Simulation summary

Calculations on LaIrSbO6 in P312 (-4.5% biaxial strain in the (0001) plane, other dimensions held) with DFT-r2SCAN yield an average distance from each atom to its closest neighbor of 2.006 angstrom, a minimum distance from Sb to its nearest neighbors of 1.960 angstrom and a maximum first-shell Sb–neighbour separation r_max of 1.960 angstrom.
Calculations on PtZn2Ag2 in Cm with DFT-PBEsol (remark: doubtful: it relaxed to a cell whose proportions differ from the given one's by over 8%) yield an enthalpy of formation of -0.20 eV/atom.
With DFT-r2SCAN, we obtain for Hf3Pt2NiAl3 in P-62m (+2.4% uniaxial strain along [0001]) a mean atomic volume of 16.8 A^3/atom.
Calculations on KSbF4 in C2 with DFT-PBEsol yield a wavenumber of the lowest-lying optical phonon at the Brillouin zone centre (negative if imaginary) of 56.76 1/cm, a mean electronic dielectric constant ε∞ of 2.473 and a direction-averaged n(0) of 1.573.
With vdW-DF-C09, we obtain for MoNbTe4 in Amm2 (-0.8% uniaxial strain along [100]) a DOS near EF (about ±0.2 eV) of 0.621 states/eV per atom.
With DFT-r2SCAN, we obtain for Al2Ag3Ta in P63/mmc a density of 9.184 g/cm3, an average distance from each atom to its closest neighbor of 2.677 angstrom, a cell parameter a of 4.416 angstrom, a lattice constant c of 11.96 angstrom and an average Ag-site bond length (first coordination sphere) of 2.907 angstrom.
Calculations on RbV4O9 in Ama2 with DFT-r2SCAN yield a net spin moment of 0.21 Bohr magnetons per atom.
Calculations on NbTa2Hf3N6 in P3m1 with DFT-PBEsol yield an enthalpy of formation of -1.61 eV/atom.
With DFT-r2SCAN, we obtain for Ni2FeV in P4/mmm (+1% biaxial strain in the (001) plane, other dimensions held) (remark: doubtful) a net spin moment of 0.21 Bohr magnetons per atom.
Calculations on PbMnSr in P4/nmm with DFT (LDA) (remark: not the ground state) yield a DOS near EF (about ±0.2 eV) of 0.897 states/eV per atom, a spin polarisation in the vicinity of the Fermi level of -29.31 %, a maximum local spin moment of 3.363 Bohr magnetons and a mL (most magnetic element) of 0.075 Bohr magnetons.
With DFT (LDA), we obtain for Ni3VHf2 in R-3m an enthalpy of formation of -0.38 eV/atom.
Calculations on Al4Fe2Mn in R-3m (at 15 GPa) with PBEsol+DMFT yield a largest persistent d-electron local moment in the paramagnet of 2.768 Bohr magnetons and a largest equal-time local magnetic moment of any d shell of 3.061 Bohr magnetons.
With GFN1-xTB (tight binding), we obtain for TaMo2TiSe8 in P-6m2 (remark: doubtful: it relaxed to a cell whose proportions differ from the given one's by over 8%; without LO-TO splitting) a highest-frequency Γ mode without LO–TO splitting of 284 1/cm.
With DFT-HSE06, we obtain for Pb4CdS3Se2 in I4/mmm (+2.4% uniaxial strain along [001]) a mean atomic volume of 27.5 A^3/atom.
Calculations on AlPdNi2 in P4/mmm with SevenNet-0 (machine-learned potential) yield a wavenumber of the lowest-lying optical phonon at the Brillouin zone centre (negative if imaginary) of 116.0 1/cm.
Calculations on rock-salt SnTe in Fm-3m with DFT (LDA) yield a reflectivity at 589 nm of 74.36 %, an optical constant n at 589 nm of 3.209, an optical extinction coefficient at a wavelength of 589 nm of 5.688, an optical constant n at 193 nm of 1.490 and an optical extinction coefficient at a wavelength of 193 nm of 2.086. In the lab, it shows a refractive index of 6.5.